Computed values

DFT (r2SCAN) gives NiAl (Pm-3m) (under a constant hydrostatic pressure of 8 GPa, in tension along [100], other stresses relaxed, stress and strain counted from the hydrostatic state) a separation of the neighboring nickel atoms pulled apart most under tensile loading to 27.5% strain of 3.597 Å, a separation of the neighboring nickel atoms pulled apart most under tensile loading to 30% strain of 3.668 Å, a separation of the neighboring nickel atoms pulled apart most under tensile loading to 32.5% strain of 3.738 Å, a separation of the neighboring nickel atoms pulled apart most under tensile loading to 35% strain of 3.809 Å and a separation of the neighboring nickel atoms pulled apart most under tensile loading to 37.5% strain of 3.880 Å.